Pb2BiVO6 (P4/mmm) (at 2 GPa) was studied in PBEsol (remark: not the ground state), where its change in volume equals -1.563 %.